Simulation summary

PBE predicts that a freestanding sheet of Ge2SSe (strained +1.5% along both in-plane axes) (remark: without LO-TO splitting) has a highest-frequency Γ mode without LO–TO splitting of 307 cm^-1.